DFT results

substrate-free ZrO2 film 5 cation layers thick, cut parallel to the (101) plane of the tetragonal P42/nmc crystal, Miller indices referred to a 3.6 × 3.6 × 5.2 Å cell, NH substituted for O, 4 per 45 Å² surface cell on each side; r2SCAN+rVV10 (remark: not checked against measurements); mean bond length of O bound to 3 cations (at the surface): 2.18 Å; mean Bader charge of O bound to 3 cations (at the surface): -1.35 e; mean bond length of O bound to 4 cations (at the surface): 2.25 Å; mean Bader charge of O bound to 4 cations (at the surface): -1.36 e
H-terminated Si0.5Ge0.5(001)-(2×1) apart from the reaction site, pseudomorphically strained to Si (−2.0%), reaction Ge2H6(g) → GeH3* + GeH3* (dissociative adsorption) at the two atoms of one dimer (bare Ge and bare Ge), surface supercell of 2.36 nm²; r2SCAN+rVV10 (remark: not checked against measurements; one random arrangement of the alloy); adsorption energy before reaction (negative if bound): -0.50 eV; reaction energy (from the separated reactants to the product, at the best site found): -2.14 eV
product complex in the Al(C2H5)2(SiH3) + SiH3CH2CH3 silylation channel of the gas-phase Al(C2H5)3 + Si2H6 reaction, multiplicity = 1; r2SCAN-D4//ωB97X-D3(BJ) (remark: not checked against measurements); enthalpy at 298 K relative to the separated reactants: -37.8 kJ/mol
Al(CH3)Cl2 adsorbed on the Ru(0001) surface; rev-vdW-DF2 (remark: a bond is so stretched that an adsorbate may be little more than its pieces; some starts fell apart, so it may be short-lived); shortest bond from adsorbate Al to surface Ru: 2.46 Å; shortest bond from adsorbate Cl to surface Ru: 2.44 Å; Al-C bond length within the adsorbate: 1.95 Å; C-H bond length within the adsorbate: 1.10 Å
O3 adsorbed on W(110), with half a layer of O in threefold hollows (2×1), coverage 0.88 per nm², reacted: split into 3 × O (on W), 2 O-O bonds opened; vdW-DF2 (remark: not checked against measurements); reactive adsorption energy from the gas (negative if exothermic): -12.21 eV
HCOOH* dissociation to CHOH* + O* at the (111) surface of iridium; r2SCAN+rVV10//rev-vdW-DF2 (remark: the same calculation in rev-vdW-DF2 missed its lab check); activation barrier from the adsorbed reactant: 0.94 eV; energy of the transition state relative to the gas-phase reactant: -0.02 eV
zinc blende indium phosphide, substitutional gallium impurity at the phosphorus site, total magnetization (μB): 2 for q = +2, 3 for q = +1; HISS + one-dimensional multiphonon theory with HSE06 coupling (remark: one charge is never the lowest (negative U); the same atoms are lower as another defect; the spin is unsure; such values missed their lab check badly, and real capture can be far faster); direct multiphonon capture cross-section at 300 K (hole capture at charge +1): 8e-16 cm²
decomposition of surface-bound MoO2F to surface-bound MoO2 and F on Mo(110) with 16.9 coadsorbed Si atoms per nm², A = 1.12 nm²; r2SCAN+rVV10//rev-vdW-DF2 (remark: this method puts whole depositions too far uphill; the surface itself rearranges; the layer rearranges into a higher form than its reference, and a lower one may exist; an adsorbed state may be short-lived); reaction energy (each species adsorbed separately): -0.59 eV